binary-encounter-Bethe (BEB) theory on Hartree-Fock orbitals with an ωB97M-V threshold run on gaseous Ti(iPr)(OMe)3, name: isopropyltrimethoxotitanium (remark: not checked against measurements; Hartree-Fock's electronic state may differ from DFT's) finished: total electron impact ionisation cross-section at 70 eV = 24.0 Å², total electron impact ionisation cross-section at 100 eV = 23.9 Å², total electron impact ionisation cross-section at 200 eV = 19.6 Å², total electron impact ionisation cross-section at 500 eV = 11.8 Å², total electron impact ionisation cross-section at 1000 eV = 7.23 Å²